Simulation summary

Task: estimate the r2SCAN shifted to the HSE06 gap result for orthorhombic BaCuScSe3 in Cmcm.
Answer: calculated optical absorption onset relative to Eg 0.70 eV, optical absorption edge at 10 μm⁻¹ (direct transitions only) 2.86 eV, absorption coefficient at 589 nm from direct transitions 0.82 per μm and photovoltaic efficiency limit of a 0.5 μm film from direct optical transitions 16.0 %

Task: estimate the r2SCAN result for rhombohedral LaCoNi2 in R3m.
Answer: magnitude of e²qQ/h at the Co site 84.5 MHz and highest Co NQR frequency 18.1 MHz